Simulation summary

Ti<sub>2</sub>Nb<sub>3</sub>Ru<sub>5</sub> [P4/mmm, no. 123] ([001]–[110] shear strain: +1.5%) was studied in DFT (r2SCAN), where its density of states within about 0.2 eV of the Fermi level equals 0.875 states/eV per atom, its energy relative to the unstrained cell equals 0.826 meV/atom and its shear stress equals 1.181 GPa. Ru<sub>3</sub>Ga [Pm-3m, no. 221] was studied in AM05+SOC, where its density of states within about 0.2 eV of the Fermi level equals 1.500 states/eV per atom. Zn<sub>3</sub>Sn<sub>2</sub>Se<sub>5</sub> [I4/mmm, no. 139] was studied in DFT (r2SCAN), where its density of states within about 0.2 eV of the Fermi level equals 0.188 states/eV per atom. Ti<sub>3</sub>NbAl<sub>2</sub>N<sub>2</sub> [P3m1, no. 156] was studied in MS1, where its density of states within about 0.2 eV of the Fermi level equals 0.438 states/eV per atom. Ti<sub>4</sub>MoPt<sub>3</sub> [P4/mmm, no. 123] was studied in TM, where its density of states within about 0.2 eV of the Fermi level equals 1.059 states/eV per atom. ZrMo<sub>5</sub> [Cmmm, no. 65] was studied in WC, where its density of states within about 0.2 eV of the Fermi level equals 0.502 states/eV per atom. Ca<sub>6</sub>AlSnO<sub>2</sub> [Fm-3m, no. 225] ((001) biaxial strain, ε<sub>∥</sub> = +3%, ε<sub>⊥</sub> = 0) was studied in vdW-DF, where its density of states within about 0.2 eV of the Fermi level equals 0.570 states/eV per atom. AlRhH<sub>6</sub> [R-3m, no. 166] was studied in DFT-PBEsol, where its density of states within about 0.2 eV of the Fermi level equals 0.141 states/eV per atom. Within MS2, HfTe [P6<sub>3</sub>/mmc, no. 194] is found to have a density of states within about 0.2 eV of the Fermi level of 0.331 states/eV per atom. Within DFT-PBEsol, MnCo4Pt [P2/m] (+4.5% uniaxial strain along [100], other dimensions held) is found to have a density of states within about 0.2 eV of the Fermi level of 0.940 states/eV per atom, a spin polarisation near the Fermi level of -48.10 %, a largest spin moment on one atom of 2.952 μB and a uniaxial stress, positive in tension of 15.45 GPa. Within AM05, Ta<sub>6</sub>FeBi<sub>2</sub> [P-62m, no. 189] is found to have a density of states within about 0.2 eV of the Fermi level of 0.664 states/eV per atom. Within DFT-PBEsol, LaAu4Sn [F-43m] is found to have a density of states within about 0.2 eV of the Fermi level of 0.375 states/eV per atom. Within DFT-PBEsol, Sc<sub>2</sub>Ti<sub>3</sub>N<sub>4</sub> [P-3m1, no. 164] is found to have a density of states within about 0.2 eV of the Fermi level of 0.462 states/eV per atom. TaMoCo<sub>5</sub>Cu [P4/mmm, no. 123] was studied in DFT (LDA), where its density of states within about 0.2 eV of the Fermi level equals 0.621 states/eV per atom and its largest spin moment on one atom equals 0.000 μB. Within DFT (LDA), PdNiSn2 [P4mm] is found to have a density of states within about 0.2 eV of the Fermi level of 0.390 states/eV per atom and a mean Fermi velocity of 5.958 10⁵ m/s. Within OFR2, CoNi<sub>2</sub>InSb [P-6m2, no. 187] (under uniaxial strain of -1.5% in the [1-100] direction) is found to have a density of states within about 0.2 eV of the Fermi level of 0.886 states/eV per atom.